Computed values

With r2SCAN+rVV10 with HSE06 band edges, we obtain for Mn5Ge3 (10-10) (P63/mcm)/AlInP2 (100) (P-4m2) [zincblende (110)] (remark: this method failed a lab check: a barrier's change between two metals on one substrate) an n-type Schottky barrier height of 1.19 eV and a p-type Schottky barrier height of 1.00 eV. Calculations on an a-Hf0.5Si0.5O1.22N0.52/GaN stack with r2SCAN with hybrid band edges (remark: a learned potential made the glass; this method failed a lab check: barrier for electrons) yield a conduction band offset E_c(Hf0.5Si0.5O1.22N0.52) − E_c(GaN) of 2.197 eV.